Pd(111) on a MoSi₂(110) (molybdenum disilicide type) substrate
functional: r2SCAN+rVV10
equilibrium interfacial distance d_0: 2.07 Å

TiN(001) on a Zr-terminated SrZrO₃(101) (orthorhombic perovskite type) substrate
functional: r2SCAN+rVV10
equilibrium interfacial distance d_0: 2.09 Å

Au(001) on a CeO₂(111) (fluorite type) substrate
functional: r2SCAN+rVV10
equilibrium interfacial distance d_0: 2.26 Å

Cd(0001) on a BP(110) (zinc blende type) substrate
functional: r2SCAN+rVV10
equilibrium interfacial distance d_0: 2.23 Å

Ag(111) on a MgAl₂O₄(001) (spinel type) substrate
functional: r2SCAN+rVV10
equilibrium interfacial distance d_0: 2.70 Å

Nb(110) on a K-terminated KMgF₃(001) (cubic perovskite type) substrate
functional: r2SCAN+rVV10
remark: the interface didn't stay intact
equilibrium interfacial distance d_0: 2.47 Å

Au(111) on a GaPO₄(011̄2) (berlinite type) substrate
functional: r2SCAN+rVV10
equilibrium interfacial distance d_0: 2.54 Å

Rh(111) on Ca-ended CaTiO3(010) (orthorhombic perovskite structure)
functional: r2SCAN+rVV10
equilibrium interfacial distance d_0: 2.34 Å

Pd(001) on a LaOCl(001) (matlockite type) substrate
functional: r2SCAN+rVV10
equilibrium interfacial distance d_0: 2.29 Å

Rh(111) on LaInO3(001) (orthorhombic perovskite structure)
functional: r2SCAN+rVV10
equilibrium interfacial distance d_0: 1.73 Å

Cr(110) on an In₂O₃(110) (bixbyite structure) substrate
functional: r2SCAN+rVV10
equilibrium interfacial distance d_0: 1.11 Å

Ni(111) on LiCl(001) (rock salt structure)
functional: r2SCAN+rVV10
equilibrium interfacial distance d_0: 2.64 Å